Relaxed structures from a DFT study of XeF2 adsorbed on bare GaN(10-10)

They can include metastable forms and reference structures, such as a clean host or a free molecule. Learned potentials proposed many of the starting structures, and made any amorphous part.

A slab (F2Ga48N48Xe), relaxed in r2SCAN+rVV10 with the first 48 atoms held:
99
Lattice="10.8451 0 0 -4.9375 9.0948 0 0 0 30" pbc="T T F"
N 8.517 0.959 5
N 0.464 2.475 5
N 3.256 3.991 5
N 6.048 5.507 5
N -2.005 7.022 5
N 0.787 8.538 5
Ga 1.319 0.9 5.248
Ga 4.111 2.416 5.248
Ga 6.903 3.932 5.249
Ga -1.15 5.448 5.248
Ga 1.642 6.963 5.248
Ga 4.434 8.479 5.248
Ga 6.825 0.746 5.797
Ga -1.228 2.262 5.797
Ga 1.564 3.777 5.797
Ga 4.356 5.293 5.797
Ga -3.697 6.809 5.797
Ga -0.904 8.325 5.797
N 3.105 0.939 5.881
N 5.897 2.455 5.882
N -2.155 3.97 5.882
N 0.637 5.486 5.881
N 3.429 7.002 5.881
N -4.624 8.518 5.881
N 7.118 0.207 7.729
N -0.935 1.723 7.729
N 1.857 3.238 7.729
N 4.649 4.754 7.729
N -3.404 6.27 7.729
N -0.612 7.786 7.729
Ga -0.011 0.02 7.779
Ga 2.781 1.536 7.779
Ga 5.574 3.052 7.779
Ga -2.48 4.567 7.779
Ga 0.313 6.083 7.779
Ga 3.105 7.599 7.779
N 1.699 0.199 8.649
Ga 8.215 1.515 8.622
N 4.491 1.715 8.649
Ga 0.163 3.03 8.622
N 7.283 3.232 8.65
Ga 2.955 4.546 8.622
N -0.769 4.747 8.649
Ga 5.747 6.062 8.622
N 2.023 6.262 8.649
Ga -2.306 7.577 8.622
N 4.815 7.778 8.649
Ga 0.486 9.093 8.622
Ga 1.395 0.761 10.502
N 8.518 0.957 10.478
Ga 4.194 2.281 10.506
N 0.47 2.481 10.479
Ga 6.974 3.802 10.507
N 3.264 3.993 10.475
Ga -1.081 5.304 10.506
N 6.044 5.514 10.483
Ga 1.717 6.824 10.503
N -2.011 7.017 10.475
Ga 4.513 8.335 10.497
N 0.779 8.536 10.479
Ga 6.803 0.777 11.347
Ga -1.242 2.297 11.347
N 3.096 0.958 11.379
N 5.887 2.483 11.393
Ga 1.575 3.807 11.38
N 8.672 3.995 11.393
Ga 4.346 5.303 11.404
N 0.626 5.505 11.379
Ga -3.699 6.824 11.404
N 3.421 7.018 11.372
Ga -0.935 8.332 11.38
N -4.633 8.533 11.372
N 7.146 0.166 13.235
N 9.929 1.677 13.235
N 1.889 3.217 13.228
N -0.611 7.747 13.228
Ga 2.809 1.513 13.303
Ga 5.589 3.036 13.332
Ga 8.371 4.546 13.332
N 4.652 4.734 13.259
Ga 0.317 6.047 13.303
N -3.388 6.256 13.259
Ga 3.15 7.554 13.281
Ga 5.91 9.053 13.281
Ga 5.357 0.09 13.862
Ga 8.147 1.641 13.87
Ga 0.122 3.136 13.863
N 1.722 0.153 13.975
Ga 5.7 6.148 13.988
N 2.049 6.218 13.975
N 4.516 1.678 14.054
N 7.294 3.213 14.105
N -0.752 4.706 14.055
N 4.825 7.76 14.088
Ga 2.936 4.573 14.184
Ga -2.318 7.609 14.184
F 3.15 4.011 15.847
F -1.964 7.123 15.847
Xe 6.113 5.387 16.795

A slab (F2Ga48N48Xe), relaxed in r2SCAN+rVV10 with the first 48 atoms held:
99
Lattice="10.8451 0 0 -4.9375 9.0948 0 0 0 30" pbc="T T F"
N 8.517 0.959 5
N 0.464 2.475 5
N 3.256 3.991 5
N 6.048 5.507 5
N -2.005 7.022 5
N 0.787 8.538 5
Ga 1.319 0.9 5.248
Ga 4.111 2.416 5.248
Ga 6.903 3.932 5.249
Ga -1.15 5.448 5.248
Ga 1.642 6.963 5.248
Ga 4.434 8.479 5.248
Ga 6.825 0.746 5.797
Ga -1.228 2.262 5.797
Ga 1.564 3.777 5.797
Ga 4.356 5.293 5.797
Ga -3.697 6.809 5.797
Ga -0.904 8.325 5.797
N 3.105 0.939 5.881
N 5.897 2.455 5.882
N -2.155 3.97 5.882
N 0.637 5.486 5.881
N 3.429 7.002 5.881
N -4.624 8.518 5.881
N 7.118 0.207 7.729
N -0.935 1.723 7.729
N 1.857 3.238 7.729
N 4.649 4.754 7.729
N -3.404 6.27 7.729
N -0.612 7.786 7.729
Ga -0.011 0.02 7.779
Ga 2.781 1.536 7.779
Ga 5.574 3.052 7.779
Ga -2.48 4.567 7.779
Ga 0.313 6.083 7.779
Ga 3.105 7.599 7.779
N 1.699 0.199 8.649
Ga 8.215 1.515 8.622
N 4.491 1.715 8.649
Ga 0.163 3.03 8.622
N 7.283 3.232 8.65
Ga 2.955 4.546 8.622
N -0.769 4.747 8.649
Ga 5.747 6.062 8.622
N 2.023 6.262 8.649
Ga -2.306 7.577 8.622
N 4.815 7.778 8.649
Ga 0.486 9.093 8.622
Ga 1.396 0.753 10.508
N 8.517 0.955 10.478
Ga 4.192 2.271 10.508
N 0.465 2.471 10.479
Ga 6.98 3.794 10.51
N 3.262 3.989 10.479
Ga -1.078 5.306 10.503
N 6.053 5.511 10.483
Ga 1.72 6.827 10.502
N -2.004 7.02 10.478
Ga 4.513 8.333 10.51
N 0.782 8.536 10.482
Ga 6.806 0.778 11.343
Ga 9.597 2.294 11.343
Ga 1.552 3.805 11.338
Ga 4.344 5.327 11.347
N 3.091 0.965 11.396
N 5.886 2.482 11.402
N -2.168 3.998 11.405
N 0.626 5.507 11.386
Ga -3.704 6.846 11.372
N 3.41 7.025 11.406
Ga -0.934 8.352 11.366
N 6.205 8.543 11.398
N 7.133 0.181 13.241
N 9.921 1.696 13.237
N 1.874 3.214 13.236
N 4.663 4.732 13.247
N -3.388 6.254 13.246
N -0.606 7.759 13.242
Ga 2.795 1.494 13.326
Ga 5.59 3.023 13.336
Ga 8.373 4.549 13.337
Ga 0.326 6.058 13.282
Ga 3.123 7.571 13.337
Ga -4.926 9.08 13.328
Ga 5.339 0.143 13.852
Ga 8.136 1.661 13.869
Ga 0.087 3.168 13.855
Ga 2.88 4.686 13.871
Ga 5.677 6.21 13.878
Ga -2.365 7.681 14.043
N 1.698 0.198 14.102
N 4.489 1.716 14.126
N 7.284 3.235 14.137
N -0.761 4.751 14.124
N 2.01 6.26 14.133
N 4.812 7.781 14.131
F -2.016 7.073 15.861
Xe -0.092 6.513 16.788
F 1.626 6.131 17.726

A slab (F2Ga48N48Xe), relaxed in r2SCAN+rVV10 with the first 48 atoms held:
99
Lattice="10.8451 0 0 -4.9375 9.0948 0 0 0 30" pbc="T T F"
N 8.517 0.959 5
N 0.464 2.475 5
N 3.256 3.991 5
N 6.048 5.507 5
N -2.005 7.022 5
N 0.787 8.538 5
Ga 1.319 0.9 5.248
Ga 4.111 2.416 5.248
Ga 6.903 3.932 5.249
Ga -1.15 5.448 5.248
Ga 1.642 6.963 5.248
Ga 4.434 8.479 5.248
Ga 6.825 0.746 5.797
Ga -1.228 2.262 5.797
Ga 1.564 3.777 5.797
Ga 4.356 5.293 5.797
Ga -3.697 6.809 5.797
Ga -0.904 8.325 5.797
N 3.105 0.939 5.881
N 5.897 2.455 5.882
N -2.155 3.97 5.882
N 0.637 5.486 5.881
N 3.429 7.002 5.881
N -4.624 8.518 5.881
N 7.118 0.207 7.729
N -0.935 1.723 7.729
N 1.857 3.238 7.729
N 4.649 4.754 7.729
N -3.404 6.27 7.729
N -0.612 7.786 7.729
Ga -0.011 0.02 7.779
Ga 2.781 1.536 7.779
Ga 5.574 3.052 7.779
Ga -2.48 4.567 7.779
Ga 0.313 6.083 7.779
Ga 3.105 7.599 7.779
N 1.699 0.199 8.649
Ga 8.215 1.515 8.622
N 4.491 1.715 8.649
Ga 0.163 3.03 8.622
N 7.283 3.232 8.65
Ga 2.955 4.546 8.622
N -0.769 4.747 8.649
Ga 5.747 6.062 8.622
N 2.023 6.262 8.649
Ga -2.306 7.577 8.622
N 4.815 7.778 8.649
Ga 0.486 9.093 8.622
Ga 1.396 0.759 10.503
N 8.522 0.963 10.478
Ga 4.19 2.28 10.504
N 0.468 2.475 10.476
Ga 6.973 3.793 10.505
N 3.251 3.989 10.479
Ga -1.073 5.303 10.503
N 6.048 5.511 10.48
Ga 1.723 6.827 10.504
N -2.004 7.018 10.473
Ga 4.507 8.338 10.504
N 0.782 8.537 10.479
Ga 6.812 0.773 11.351
N 3.096 0.958 11.38
Ga -1.223 2.287 11.382
N 5.886 2.477 11.391
Ga 1.548 3.787 11.396
N 8.677 3.987 11.381
Ga 4.339 5.314 11.363
N 0.63 5.503 11.377
Ga -3.694 6.833 11.383
N 3.418 7.023 11.387
Ga -0.929 8.335 11.381
N 6.21 8.536 11.381
N 7.141 0.168 13.246
N -0.912 1.692 13.233
N 1.871 3.207 13.243
N -3.379 6.242 13.234
N -0.603 7.746 13.228
Ga 2.814 1.509 13.301
Ga 5.597 3.006 13.323
Ga 8.367 4.525 13.305
N 4.665 4.716 13.25
Ga 0.347 6.054 13.296
Ga 3.13 7.549 13.315
Ga 5.9 9.07 13.305
Ga 5.353 0.099 13.875
Ga 8.164 1.635 13.884
N -0.728 4.667 13.947
Ga 5.697 6.178 13.883
N 1.74 0.122 13.954
Ga 2.894 4.636 13.96
N 4.505 1.686 14.097
N 7.292 3.211 14.106
N 2.032 6.241 14.088
N 4.824 7.754 14.101
Ga 0.16 3.031 14.173
Ga -2.307 7.582 14.176
F 0.469 2.427 15.807
F -1.965 6.974 15.798
Xe 3.389 3.877 16.808

A slab (F2Ga48N48Xe, net moment 2 μB), relaxed in r2SCAN+rVV10 with the first 48 atoms held:
99
Lattice="10.8451 0 0 -4.9375 9.0948 0 0 0 30" pbc="T T F"
N 8.517 0.959 5
N 0.464 2.475 5
N 3.256 3.991 5
N 6.048 5.507 5
N -2.005 7.022 5
N 0.787 8.538 5
Ga 1.319 0.9 5.248
Ga 4.111 2.416 5.248
Ga 6.903 3.932 5.249
Ga -1.15 5.448 5.248
Ga 1.642 6.963 5.248
Ga 4.434 8.479 5.248
Ga 6.825 0.746 5.797
Ga -1.228 2.262 5.797
Ga 1.564 3.777 5.797
Ga 4.356 5.293 5.797
Ga -3.697 6.809 5.797
Ga -0.904 8.325 5.797
N 3.105 0.939 5.881
N 5.897 2.455 5.882
N -2.155 3.97 5.882
N 0.637 5.486 5.881
N 3.429 7.002 5.881
N -4.624 8.518 5.881
N 7.118 0.207 7.729
N -0.935 1.723 7.729
N 1.857 3.238 7.729
N 4.649 4.754 7.729
N -3.404 6.27 7.729
N -0.612 7.786 7.729
Ga -0.011 0.02 7.779
Ga 2.781 1.536 7.779
Ga 5.574 3.052 7.779
Ga -2.48 4.567 7.779
Ga 0.313 6.083 7.779
Ga 3.105 7.599 7.779
N 1.699 0.199 8.649
Ga 8.215 1.515 8.622
N 4.491 1.715 8.649
Ga 0.163 3.03 8.622
N 7.283 3.232 8.65
Ga 2.955 4.546 8.622
N -0.769 4.747 8.649
Ga 5.747 6.062 8.622
N 2.023 6.262 8.649
Ga -2.306 7.577 8.622
N 4.815 7.778 8.649
Ga 0.486 9.093 8.622
Ga 1.392 0.766 10.496
N 8.52 0.962 10.48
Ga 4.193 2.282 10.503
N 0.466 2.477 10.476
Ga 6.97 3.791 10.504
N 3.253 3.989 10.48
Ga -1.075 5.31 10.496
N 6.048 5.509 10.482
Ga 1.725 6.827 10.503
N -2.005 7.021 10.473
Ga 4.503 8.336 10.503
N 0.784 8.537 10.48
Ga 6.81 0.776 11.352
N 3.088 0.961 11.391
Ga -1.23 2.293 11.367
N 5.884 2.481 11.406
Ga 1.546 3.799 11.378
N -2.165 3.996 11.392
Ga 4.336 5.32 11.362
N 0.619 5.506 11.389
Ga -3.701 6.839 11.367
N 3.415 7.028 11.404
Ga -0.93 8.345 11.366
N -4.633 8.544 11.392
N 7.135 0.181 13.249
N -0.925 1.704 13.226
N 1.871 3.225 13.234
N -3.394 6.252 13.226
N -0.604 7.764 13.222
Ga 2.844 1.563 13.274
Ga 5.588 3.023 13.344
Ga 8.309 4.528 13.277
N 4.658 4.728 13.252
Ga 0.381 6.107 13.271
Ga 3.119 7.563 13.342
Ga 5.84 9.073 13.276
N 1.736 0.133 13.902
Ga 5.346 0.122 13.877
Ga 8.149 1.654 13.884
N -0.733 4.679 13.9
Ga 5.679 6.197 13.883
Ga 2.882 4.669 13.954
N 4.498 1.704 14.131
Ga 0.175 3.01 14.138
N 7.283 3.227 14.14
N 2.021 6.266 14.136
Ga -2.295 7.558 14.141
N 4.815 7.771 14.136
F 0.459 2.477 15.799
F -1.999 7.026 15.797
Xe 3.43 3.928 16.832
